Calculated properties

formula; space group; system; functional; remark; result
BSG dielectric containing four boron atoms per 15 silicon atoms (represented by Si₃₀B₈O₇₂); -; reaction Si-O + NH3 → Si-NH2 + H-O of one molecule with one Si-O bond, at the bond site of the lowest-energy saddle point identified; rev-vdW-DF2 on r2SCAN+rVV10 geometries; "barely checked against measurements; the glass is a bond-switching model; probably about 0.2 eV too low, to judge by coupled cluster on molecules"; reaction barrier measured from the molecule's most stable state beside the bond 0.55 eV
α-cristobalite SiO2(101) with 4.9 single silanols per nm²; -; "band of the bend of OH bonded to Si (mixed with the Si-O stretch of OH bonded to Si; one mode per cell) at the reacting site after the step O-H* + Hf(MeCp)2Me(OMe) → O-Hf(MeCp)2Me* + MeOH, 1.6 nm² cell"; rev-vdW-DF2; "such values missed their lab check in r2SCAN+rVV10; the product may have lower forms"; harmonic frequency ω 874 cm-1
W(110), with half a layer of O in threefold hollows (2×1); -; "S atom (in C2H5S; bonded to C, and to 3 W of the surface) of reacted EtSH (split into C2H5S (on W) and H (on W)), coverage 0.88 per nm²"; RPBE ΔSCF on r2SCAN+rVV10 geometries; "its lab check passed, but had no case like this; other products may be lower"; E_B(S 2p3/2) (E_F = 0, calibrated to one experimental line) 162.56 eV
In₂S₃ analogue of monolayer α-In₂Se₃; -; at +1% biaxial strain, in a form with sixfold metals and the middle anion off-centre, on the polar form's lattice; r²SCAN; not checked against measurements; total energy referenced to the polar state 45.59 meV per 5-atom cell
alpha-Al₂O₃; -; Ca replacing Al neighboring C replacing O, energetically preferred configuration in each charge state; DD-r2SCAN; "the supercell may bias an open shell's anisotropy; not checked against measurements"; "dΔE_f/dε for (001) in-plane biaxial strain (positive in tension), q = -1, ε_F = 0 at the VBM -618 meV/%; strain sensitivity of the defect formation energy under [100] uniaxial tensile stress, signed minimum over orientations (q = -1, Fermi level at VBM) -257 meV/%; max. dE_f/dε over orientations (uniaxial stress ∥ [100], tensile ε > 0, q = -1, E_F = E_VBM) -187 meV/%"
NiSi (nickel silicide); Pnma; random substitution of nickel by titanium, 3.1 defects per 100 lattice sites, i.e. 6% of the Ni sublattice; PBEsol; -; "typical Ti–Ti NN distance 4.19 Å; typical separation of Ti from its nearest Ni neighbour 2.61 Å; typical separation of Ti from its nearest Si neighbour 2.43 Å; typical Ni–Ni NN distance 2.64 Å; typical separation of Ni from its nearest Si neighbour 2.27 Å; typical Si–Si NN distance 2.62 Å"
anatase TiO₂; -; N replacing O neighboring Al replacing Ti, charge +1, spin 1/2, about Cs symmetry, nucleus: Ti with 6 O at 1.91 to 1.97 Å, 4.3 Å from the atom with the most spin, mean of 2 alike; r2SCAN on HSE06 geometries; -; "quadrupole coupling constant eQV_zz/h for titanium-47 11.0 MHz; integrated spin magnetization in the atom's Voronoi volume 0.001 electrons"
GaAs (gallium arsenide); -; Si replacing As neighboring a Ga-on-As antisite, charge +1, spin 1, about Cs symmetry, nucleus: As with 4 Ga at 2.42 to 2.47 Å, 4.03 Å from the atom with the most spin, mean of 2 alike; DD-PBE0 on HSE06 geometries; "the ground state is unsure; the isotropic part lacks core polarization"; "⁷⁵As isotropic hyperfine coupling constant a_iso 6.91 MHz; ⁷⁵As dipolar hyperfine coupling A_dip (A∥ = A_iso + 2A_dip) 10.6 MHz"
the reaction Mo(NH3)(PF3)3* → Mo(PF3)3* + NH3* on Mo/N-terminated β-Mo2N(001); -; -; harmonic transition-state theory on r2SCAN+rVV10//rev-vdW-DF2; "the same calculation in rev-vdW-DF2 missed its lab check on barriers; the program warned about an electronic state"; log10 of the backward rate constant in site⁻¹ s⁻¹ at 300 °C and unit coverages 9.1
hexagonal BN; -; Mg replacing B neighboring a B-on-N antisite, at the measured lattice, charge +2, spin 1/2, about Cs symmetry, nucleus: B with 2 N at 1.42 to 1.48 Å, 2.9 Å from the atom with the most spin, mean of 2 alike; PBEsol on HSE06 geometries; -; "¹¹B Fermi contact term A_iso 3.17 MHz; axial part b of the boron-11 hyperfine tensor (where A∥ = a + 2b) 4.98 MHz; nuclear quadrupole coupling constant of ¹¹B 2.73 MHz; integrated spin magnetization in the atom's Voronoi volume 0.090 electrons"
the gas-phase dissociative electron attachment e⁻ + W(vtms)(CO)4 → W(CO)4⁻ + SiMe3(vinyl); -; vtms: vinyltrimethylsilane; PBE0-D3(BJ)//ωB97X-D3(BJ); not checked against measurements; 0 K thermochemical limit for the reaction 0.07 eV
reaction MoO2(acac)2* → MoO2(acac)* + acac* on Mo(110) precovered with 4.6 NH per nm²; -; 1.75 nm² cell, acac: acetylacetonate; harmonic transition-state theory on r2SCAN+rVV10//rev-vdW-DF2; "the same calculation in rev-vdW-DF2 missed its lab check on clean surfaces' barriers; only an estimate, as no saddle converged; may be too fast, as any rise to the separated fragments isn't counted"; "log10(k_1/s⁻¹), forward step, T = 200 °C -3.8; log10(k_1/s⁻¹), forward step, T = 300 °C -0.7; log10(k_1/s⁻¹), forward step, T = 400 °C 1.5; log10 of the reactive sticking probability at 300 °C, assuming no blocking by the layer 0.0"
gaseous AlH2(AsH3); -; name: (arsine)dihydridoaluminium; binary-encounter-Bethe (BEB) theory on G0W0 levels//ωB97X-D3(BJ); this method missed its lab check; peak value of the total electron ionisation cross-section Q_ion 10.4 Å²
bare In₀.₅Ga₀.₅As(110) surface; -; "surface Ga atom (bonded to 3 As, and to O of the adsorbate; 0.4 Å below the adsorbate-free surface's top heavy atom) beside reacted H2O2 (split into OH (on As) and OH (on Ga)), coverage = 0.69/nm2"; r2SCAN+rVV10; "the alloy is an ordered stand-in; other products may be lower"; "shortest Ga–As bond length 2.48 Å; max. Ga-As bond distance 2.49 Å; surface–adsorbate Ga–O bond length 1.87 Å"
the gas-phase ion-pair formation e⁻ + SiCl2(NHtBu) → SiCl(NHtBu)⁺ + Cl⁻ + e⁻; -; -; CCSD(T)//ωB97X-D3(BJ); not checked against measurements; 0 K thermochemical limit for the reaction 7.60 eV
m-ZrO₂; -; N interstitial, spin magnetic moments of 0 and 1 μB in charge states +1 and 0, respectively, metastable in charge state +1; DD-r2SCAN; one charge is never the lowest (negative U); "configuration-coordinate difference ΔQ between the q = +1 and q = 0 equilibrium geometries 6.48 amu^½ Å; largest atomic displacement between the +1 and 0 charge states 0.97 Å"
N₂H₄ on clean Ta(110); -; adsorbed as the whole molecule, 0.81 per square nanometre; RPBE; -; shortest bond from adsorbate N to surface Ta 2.40 Å
AlI adsorbed on Al/Cu-terminated θ-CuAl2(101); -; -; rev-vdW-DF2; this method missed its lab check; "adsorption energy E_ads (negative = bound) -2.01 eV; formation energy relative to Al(s), HI(g) and H₂(g) -1.52 eV"
a shorted capacitor of polar (Pca21) HfO2 (001) between N-ended ZrN(111) electrodes; -; 8 cation planes thick, rock-salt ZrN strained to fit the film, abrupt single-domain model, polarization counted from cubic fluorite; TASK on r2SCAN+rVV10 geometries; "not checked against measurements; the electrode is strained by up to 6.9%; an electrode reconstructed"; out-of-plane internal field E_int in the film (positive if parallel to the polarization) 9.4 MV/cm
InN (indium nitride); -; Pb replacing In; DD-RSH-CAM; "a further charge may be stable; this method missed its lab check"; "highest thermodynamically stable charge state 1 e; lowest stable charge state q 0.00 e"
wurtzite-type Al₀.₆₇Sc₀.₃₃N(0001) capacitor with Ti-terminated TiN(111) electrodes at zero bias; -; 8 cation planes, ordered alloy, zigzag minority-cation chains, rock-salt TiN matched to film, abrupt, single domain, Mo-for-metal swap in the first electrode plane at the top interface, polarized toward the top interface; r2SCAN+rVV10; "not checked against measurements; the electrode is strained by up to 5.6%"; out-of-plane internal field E_int in the film (positive if parallel to the polarization) 5.8 MV/cm
ordered Hf₀.₅Zr₀.₅O₂; Pc; Ta replacing Hf, polar orthorhombic phase, Hf and Zr in alternate (001) planes, charge -1, spin 1, about C1 symmetry, nucleus: Zr with 7 O at 2.05 to 2.33 Å, 3.36 Å from the atom with the most spin; DD-PBE0 on HSE06 geometries; "hardly checked against measurements for such a metal; the isotropic part lacks core polarization"; b(⁹¹Zr) (axial hf coupling, A∥ = a + 2b) -0.49 MHz
beta-Ga₂O₃; -; Zn replacing Ga neighboring F replacing O, charge +1, spin 1/2, on the Ga site with 4 O at a mean 1.84 Å and the O site with 3 Ga at a mean 1.91 Å, about C1 symmetry, nucleus: O with 3 Ga at 1.88 to 2.04 Å, 2.39 Å from the atom with the most spin; r2SCAN on HSE06 geometries; -; "¹⁷O quadrupolar coupling constant C_Q 0.60 MHz; integrated spin magnetization in the atom's Voronoi volume 0.284 electrons"
amorphous GeSe2; -; reaction Se-Se + H2 → Se-H + H-Se of one molecule with one Se-Se bond, lowest found in a search over such bonds; r2SCAN+rVV10; "barely checked against measurements; a learned potential made the glass; probably about 0.2 eV too low, to judge by coupled cluster on molecules; a higher saddle may lie on the way"; transition-state energy relative to the gas-phase molecule and pristine glass 0.87 eV
MgO; Fm-3m; B on Mg's site, charge +1, C3v symmetry; PBEsol at r2SCAN's lattice; -; ⟨d(B–O)⟩ over 3 O neighbors of the defect B 1.414 Å
amorphous 2:1:2 indium-gallium-zinc oxide; -; "O atom (bonded to 3 In and 1 Zn; 3.21 Å from the defect) (the lower in shift of 2 such) at an O vacancy with one H 2.2 Å away (charge -1; as H on metal; the missing O was bonded to 2 In and 1 Zn; the metals nearest to the vacant site are Zn at 1.7 Å, In at 2.0 Å, In at 2.4 Å, Zn at 2.9 Å and Ga at 3.5 Å)"; r²SCAN; "not checked against measurements; a learned potential made the glass; metals trap two of the electrons, and in HSE06 such forms are almost never as stable as charge +1; without the cell's charged background, about 0.2 eV higher per unit of positive charge; with the core hole its sign may differ"; "O 1s binding energy shift in the initial-state approximation, relative to the O mean in the pristine film 0.13 eV; O 1s BE shift (initial state only, same atom, defective minus pristine) 0.22 eV"
amorphous 1:4:1 indium-gallium-zinc oxide; -; "O atom (bonded to 1 In, 1 Ga and 2 Zn; 2.99 Å from the defect) at interstitial H (charge -1; as H on metal; nearest metals Ga at 1.6 Å, Zn at 2.7 Å, Ga at 3.1 Å, Ga at 3.2 Å and Zn at 3.3 Å)"; LAK on r2SCAN geometries; "such values missed their lab check; a learned potential made the glass; usually not the lowest form at this charge; the sign means little, as η is near 1"; ¹⁷O quadrupole coupling constant (C_Q) -1.62 MHz
dissociation of adsorbed SiBr₂I into adsorbed SiBrI and Br on Mo/Si-terminated tetragonal MoSi₂(110); -; -; harmonic transition-state theory on rev-vdW-DF2; this method missed its lab check on barriers; "log10(k_1/s⁻¹), forward step, T = 200 °C 11.7; log10(k_1/s⁻¹), forward step, T = 300 °C 11.9; log10(k_1/s⁻¹), forward step, T = 400 °C 11.9; log10 of the backward rate constant in site⁻¹ s⁻¹ at 300 °C and unit coverages 9.1"
diamond (C); -; substitutional S neighboring substitutional O, energetically preferred configuration in each charge state; HSE06; -; "hydrostatic strain-induced shift in formation energy for charge state q = +2 at ΔV/V = -1.5%, with E_F at the valence band maximum 445 meV; hydrostatic strain-induced shift in formation energy for charge state q = +2 at ΔV/V = +1.5%, with E_F at the valence band maximum -435 meV; E_f(ε) − E_f(0) for charge state q = +2 with E_F at the VBM, biaxial strain ε = -2% in the (001) plane, most favorable orientation 1305 meV; E_f(ε) − E_f(0) for charge state q = +2 with E_F at the VBM, biaxial strain ε = +2% in the (001) plane, most favorable orientation -540 meV; formation enthalpy change of the defect in charge state +2 with uniaxial loading along [110] to -1% strain, preferred orientation, Fermi energy at the valence-band edge 260 meV; formation enthalpy change of the defect in charge state +2 with uniaxial loading along [110] to +1% strain, preferred orientation, Fermi energy at the valence-band edge -232 meV"
hydroxylated (0001) surface of wurtzite ZnO with 5.6 bridging OH groups per nm²; -; "surface O atom (bonded to H and 2 Zn; accepting an H bond from O; 0.3 Å above the adsorbate-free surface's top heavy atom) beside reacted HCl (split into Cl (on Zn) and H (on O)), coverage = 0.92/nm2"; r2SCAN ΔSCF on r2SCAN+rVV10 geometries; "its lab check passed, but had no case like this; the slab has an unscreened polarization field; other products may be lower"; final-state relaxation term in BE(O 1s) − BE(substrate O 1s) 1.14 eV
cobalt diffusion in bulk face-centered cubic iridium; -; -; RPBE; the same calculation in r2SCAN missed its lab check; E_m(Co_Ir–V_Ir) 2.23 eV
hydroxylated m-HfO₂(001) surface at a bridging OH coverage of 7.6 nm⁻²; -; "band of the bend of OH bonded to two Hf (the higher in wavenumber of 2 such; one mode per cell) at the reacting site before the step O-H* + O-MoO2Cl* → (O)2MoO2* + HCl (earlier: MoO2Cl2 binds at O-H and loses Cl as HCl), cell area 1.1 nm²"; r2SCAN+rVV10; such values missed their lab check in r2SCAN+rVV10; "harmonic frequency ω 1219 cm-1; ω_harm (D in place of H) 880 cm-1"